Computed values

trigonal Ga3Al3As5Sb (space group P3m1) by MACE-MPA-0 (machine-learned potential) → shear modulus (Hill average) 30.25 GPa, Young's modulus (Hill average) 78.86 GPa, elastic constant C11 107.7 GPa, elastic constant C12 49.83 GPa, elastic constant C13 37.76 GPa, elastic constant C33 136.7 GPa
Cu3Au-type Ni3Pt by MEAM (force field) → shear modulus (Hill average) 88.28 GPa, Young's modulus (Hill average) 231.8 GPa, energy of mixing from Pt and Ni in the Fm-3m structure -112.9 meV/atom
rhombohedral Na2VBiO6 (space group R3) by PET-MAD-S 1.6 (machine-learned potential) → shear modulus (Hill average) 36.83 GPa, Young's modulus (Hill average) 95.43 GPa, elastic constant C11 184.0 GPa, elastic constant C12 92.09 GPa, elastic constant C13 30.66 GPa, elastic constant C33 93.11 GPa
TiV3CoPd3Si4 (space group Pm) by SevenNet-l3i5 (machine-learned potential) → shear modulus (Hill average) 56.45 GPa, Young's modulus (Hill average) 153.5 GPa, highest zone-centre vibration of the computed cell 413.1 cm⁻¹, energy of mixing from TiV3Co4Si4 and TiV3Pd4Si4 in the Pm structure 16.73 meV/atom, Poisson's ratio (Hill average) 0.360, longitudinal speed of sound in a polycrystal 6.112 km/s
Sn4Si3Ge (space group Cm) by GFN1-xTB (tight binding) → shear modulus (Hill average) 20.20 GPa, Young's modulus (Hill average) 54.57 GPa, highest zone-centre vibration of the computed cell 453.6 cm⁻¹, energy of mixing from SnGe and SnSi in the Imm2 structure -49.31 meV/atom, Poisson's ratio (Hill average) 0.350, Vickers hardness (empirical estimate) 3.051 GPa
tetragonal ordered Ta0.6Nb0.4C (space group I4/mmm) by MACE-MPA-0 (machine-learned potential) → shear modulus (Hill average) 202.3 GPa, Young's modulus (Hill average) 512.5 GPa, elastic constant C11 625.1 GPa, elastic constant C12 286.2 GPa, elastic constant C13 188.3 GPa, elastic constant C33 716.6 GPa
cubic VFeSb by DFT-r2SCAN → shear modulus (Hill average) 68.49 GPa, Young's modulus (Hill average) 181.8 GPa, elastic constant C11 314.5 GPa, elastic constant C12 105.4 GPa, elastic constant C44 51.28 GPa, Poisson's ratio (Hill average) 0.327
cubic BaTiO3 (space group Pm-3m) by DFT (LDA) → shear modulus (Hill average) 127.5 GPa, Young's modulus (Hill average) 313.7 GPa, Poisson's ratio (Hill average) 0.230, longitudinal speed of sound in a polycrystal 7.599 km/s, transverse speed of sound in a polycrystal 4.499 km/s, elastic Debye temperature 642.9 K [experiment: Young's modulus 120 GPa (cubic, ceramic, above Tc); BaTiO3 (P4mm): Poisson's ratio 0.3 (ceramic, poled, 5.55 g/cm3), longitudinal speed of sound 5.65 km/s (293 K, sample density 5.5 g/cm3), transverse speed of sound 3.03 km/s (density 5.5 g/cm3); BaTiO3 (tetragonal, P4mm): shear modulus 67 GPa (polycrystal, 293 K)]
monoclinic FeCo2Pt3 (space group C2/m) by PET-OMat-S (machine-learned potential) → shear modulus (Hill average) 95.01 GPa, Young's modulus (Hill average) 233.5 GPa, Poisson's ratio (Hill average) 0.229, longitudinal speed of sound in a polycrystal 4.191 km/s, transverse speed of sound in a polycrystal 2.486 km/s, elastic Debye temperature 342.9 K
monoclinic SrHfRu4Si4 (space group C2/m) by PET-MAD-S 1.6 (machine-learned potential) → shear modulus (Hill average) 72.13 GPa, Young's modulus (Hill average) 186.6 GPa
tetragonal CeNi2SiGe (space group I4mm) by SevenNet-l3i5 (machine-learned potential) → shear modulus (Hill average) 45.67 GPa, Young's modulus (Hill average) 121.9 GPa, elastic constant C11 191.2 GPa, elastic constant C12 69.89 GPa, elastic constant C13 103.6 GPa, elastic constant C33 171.2 GPa
HfZr3TiN5 (space group Imm2) by PET-MAD-S 1.6 (machine-learned potential) → shear modulus (Hill average) 134.8 GPa, Young's modulus (Hill average) 334.9 GPa, highest zone-centre vibration of the computed cell 541.2 cm⁻¹, energy of mixing from HfZr4N5 and HfTi4N5 in the Immm structure 22.83 meV/atom
tetragonal ordered Cs0.5Li0.5Cl (space group P4/nmm) by PET-OMat-S (machine-learned potential) → shear modulus (Hill average) 6.40 GPa, Young's modulus (Hill average) 17.00 GPa, elastic constant C11 26.62 GPa, elastic constant C12 24.35 GPa, elastic constant C13 5.16 GPa, elastic constant C33 29.33 GPa
triclinic LuScSiGeO7 (space group P1) by MACE-MPA-0 (machine-learned potential) → shear modulus (Hill average) 59.65 GPa, Young's modulus (Hill average) 157.4 GPa, highest zone-centre vibration of the computed cell 980.1 cm⁻¹, energy of mixing from LuScSi2O7 and LuScGe2O7 in the C2 structure 4.659 meV/atom
tetragonal ordered LiAl0.5In0.5Te2 (space group I-4) by MACE-MPA-0 (machine-learned potential) → shear modulus (Hill average) 12.59 GPa, Young's modulus (Hill average) 32.60 GPa, highest zone-centre vibration of the computed cell 335.8 cm⁻¹, energy of mixing from LiInTe2 and LiAlTe2 in the I-42d structure -2.329 meV/atom, Poisson's ratio (Hill average) 0.294, longitudinal speed of sound in a polycrystal 3.160 km/s
VAlSb (space group P3112) by PET-OMat-S (machine-learned potential) → shear modulus (Hill average) 84.00 GPa, Young's modulus (Hill average) 206.4 GPa, elastic constant C11 233.0 GPa, elastic constant C12 58.00 GPa, elastic constant C13 76.41 GPa, elastic constant C33 256.2 GPa